Compound, Symmetry, System, Functional, Result
wurtzite gallium nitride, P6₃mc, "(Mg_Ga + Fᵢ) complex, charge -1, spin 1/2, about Cs symmetry, nucleus: Ga with 4 N at 1.95 to 1.96 Å, 2.7 Å from the atom with the most spin", HSE06, quadrupole coupling eQVzz/h of ⁶⁹Ga 4.99 MHz; field-gradient asymmetry η 0.76; net spin on the atom (in its Voronoi cell) -0.001 electrons; net s spin on the atom (in its PAW sphere) -0.002 electrons; net p spin on the atom (in its PAW sphere) -0.004 electrons; net d spin on the atom (in its PAW sphere) 0.002 electrons
beta-gallium oxide, -, "(Be_Ga + Ti_Ga) complex, charge +1, spin 1/2, on the Ga site with 4 O at a mean 1.84 Å and the Ga site with 6 O at a mean 2.00 Å, about Cs symmetry, nucleus: Ga with 4 O at 1.82 to 1.86 Å, 3.24 Å from the atom with the most spin", HSE06, quadrupole coupling eQVzz/h of ⁶⁹Ga -16.4 MHz; field-gradient asymmetry η 0.55; net spin on the atom (in its Voronoi cell) -0.001 electrons